First-principles data

amorphous Ga-Zn mixed oxide with a molar Ga-to-Zn ratio of 1:2, Zn atom (bonded to 4 O; 3.60 Å from the defect) at interstitial H (charge +1; as a hydroxyl; nearest metals Zn at 2.5 Å, Zn at 2.5 Å, Zn at 2.5 Å, Zn at 2.9 Å and Ga at 2.9 Å) by r²SCAN (remark: such values missed their lab check; a learned potential made the glass) → ⁶⁷Zn quadrupole coupling constant (C_Q) -20.8 MHz, asymmetry parameter of the nuclear quadrupole interaction 0.69
Hf0.5Zr0.5O2:Yb (Pca2₁, 18.8% cation-site substitution, 4.69% of O sites vacant for charge balance), cell and ions relaxed to zero stress, single Hf13Zr13Yb6O61 SQS cell by r2SCAN+rVV10 (remark: the polar phase is strongly distorted) → O effective coordination number 3.4, mean bond distance of O to its bonded neighbours 2.150 angstrom